Calculated properties

According to optB88-vdW//rev-vdW-DF2, atomic H adsorbed on Ru(10-15) precovered with 0.6 cymene per nm² (1.69 nm² cell, cymene: p-cymene) (remark: the same calculation in rev-vdW-DF2 missed its lab check on clean surfaces; the search may have missed a lower arrangement of the layer; the clean surface's cell may differ in width) has an adsorption energy relative to that on the clean surface (positive = destabilized) of -0.07 eV.